A film, in (100) orientation, of Mg2ScSn3 (about 9 Å thick ({110} on the underlying tetragonal axes), with Cd for the outermost Mg) was studied in HISS (remark: doubtful), where its density of states within about 0.2 eV of the Fermi energy equals 0.493 states/eV per atom.
Within PBEsol, the (0001) facet of TiCo3 (R-3m) (6.1 Å film) is found to have a net magnetic moment μ of 0.75 Bohr magnetons per atom.
Within PET-MAD-S 1.6 (machine-learned potential), Si replacing C in rock-salt TaC (Fm-3m) (1 in 27) is found to have an energy of substitution of 3.03 eV.
The (100) facet of Sc2Mn2CSi2 (I4/mmm) (7.5 Å film) was studied in r²SCAN+rVV10, where its net magnetic moment μ equals 0.82 Bohr magnetons per atom.
The (010) surface of Pd6ZnIn5 (C2/m) (20.5 Å film) was studied in HISS, where its electron work function equals 4.60 eV.
Nb substituting for Sc in rock-salt ScSe (Fm-3m) (1 in 16) was studied in r2SCAN (remark: doubtful), where its energy of substitution equals 2.70 eV.
Within PBEsol, a film, in (101) orientation, of GdCo2B2 (about 10 Å thick, with Ir for the outermost Co) is found to have an electron work function of 5.14 eV.
Within optPBE-vdW, neutral Zn on the Au site (4-fold site) in Ba2Au3Zn4Sn (C222) (30-atom cell) is found to have a density of states within about 0.4 eV of the Fermi energy of 0.494 states/eV per atom.
Vanadium replacing Si (site 1 of 2) in two-layer pseudowollastonite (CaSiO3) (C2/c) (1 in 6) was studied in RS-DDH, where its computed widest gap in the density of states around EF equals 6.022 eV, its computed gap between the highest occupied and lowest unoccupied levels equals 6.022 eV, its total magnetic moment per cell equals 1 μ_B and its largest single-site spin moment (m_max) equals 0.780 μ_B.
A neutral N interstitial in Ba3ScTi2O9 (P-3m1) (30-atom cell) was studied in LDA, where its density of states within about 0.4 eV of the Fermi energy equals 0.032 states/eV per atom, its total magnetic moment per cell equals 1 μ_B and its largest single-site spin moment (m_max) equals 0.393 μ_B.
Co replacing Ru in YRuP (P-62m) (1 in 9) was studied in LDA, where its density of states within about 0.4 eV of the Fermi energy equals 0.408 states/eV per atom.
An isolated sheet of ZrPtSSe3 (Pm) (3 layers) was studied in r²SCAN+D3(BJ) (remark: doubtful), where its harmonic average of the effective mass of holes over crystal directions equals 0.722 m0.
Within HSEsol, Te replacing S in a sheet of NbS2H (1 in 18) (remark: doubtful) is found to have an EA of 4.10 eV.
Within PET-OMAD-S (machine-learned potential), AgZnGa (I4mm) is found to have a formation energy from the elements of -0.01 eV per atom.
The (010) facet of Sc2Te3 (Immm) (11.5 Å film) was studied in HSE06, where its surface formation energy equals 0.25 J/m².
Within HSE06, a film, in (001) orientation, of Pd2AuCu2 (about 9 Å thick ({110} on the underlying tetragonal axes), with Zn for the outermost Pd) is found to have an electron work function of 4.02 eV.
Within LDA, the (010) facet of Mg2TaN3 (C2/m) (13.9 Å film) is found to have an IP of 4.63 eV.
Within TASK, Zn substituting for Li (site 2 of 2) in Li3AlGa2O6 (C2/m) (1 in 12) is found to have a computed widest gap in the density of states around EF of 5.690 eV and a computed gap between the highest occupied and lowest unoccupied levels of 0.000 eV.
Within PBEsol, VGa2O4 (Imma) is found to have a density of states within about 0.4 eV of the Fermi energy of 0.360 states/eV per atom and a largest single-site spin moment (m_max) of 1.937 μ_B.
The (100) facet of Ru2NiCuAl4 (I4mm) (4.0 Å film) was studied in r²SCAN+rVV10 (remark: doubtful: it includes the strain energy of another functional's geometry), where its surface formation energy equals 2.35 J/m².
An isolated sheet of SnSSe (P63mc) (3 layers) was studied in LAK (remark: doubtful), where its IP equals 6.82 eV.
Within HSE06, a film, in (0001) orientation, of Cu3Si (about 8 Å thick) is found to have a computed band gap Eg of 0.00 eV.
Within B1WC, the neutral Cl vacancy in RbMgIrCl6 (P312) (27-atom cell) is found to have a computed widest gap in the density of states around EF of 2.645 eV, a computed gap between the highest occupied and lowest unoccupied levels of 2.645 eV, a total magnetic moment per cell of 1 μ_B and a largest single-site spin moment (m_max) of 0.710 μ_B.
Fe6Ga2B (P-62m) was studied in PBEsol, where its C44 equals 111.0 GPa, its VRH Poisson's ratio equals 0.288, its longitudinal wave velocity of the polycrystalline aggregate equals 5.756 km s⁻¹, its transverse elastic wave velocity in the polycrystal equals 3.142 km s⁻¹ and its Debye temperature ΘD from the average sound velocity equals 469.3 K.
The (110) facet of Ga2PBi (I-42d) (6.2 Å film) was studied in MGGAC, where its EA equals 4.68 eV.
An isolated sheet of Cu2Sb2Se5 (C2/m) (1 layer) was studied in r2SCAN, where its density of states within about 0.2 eV of the Fermi energy equals 0.526 states/eV per atom.
Within SevenNet-0 (machine-learned potential), N replacing O (5-fold site) in La2Cu2O5 (Cm) (1 in 20) is found to have an energy of substitution of 3.63 eV.
Within vdW-DF2, the (001) surface of NiAu2Zn2 (C2/m) (5.3 Å film) is found to have an electron work function of 4.82 eV.
NiC2N2SeS (Cm) was studied in LDA, where its largest single-site spin moment (m_max) equals 1.029 μ_B and its excess enthalpy over a mechanical mixture of C2/m NiC2N2S2 and C2/m NiC2N2Se2 equals 2.167 meV per atom.
Within HSE06, Ca3Zn2Ga9 (C2/m) is found to have a density of states within about 0.4 eV of the Fermi energy of 0.288 states/eV per atom.
Cr substituting for Sb (3-fold site) in Sb4Te3 (R-3m) (1 in 16) was studied in r²SCAN+rVV10, where its total magnetic moment per cell equals 3 μ_B and its largest single-site spin moment (m_max) equals 3.700 μ_B.
The neutral O vacancy in BaRuSbO6 (P312) (27-atom cell, from the pure elements) was studied in r2SCAN, where its defect formation energy equals 3.57 eV.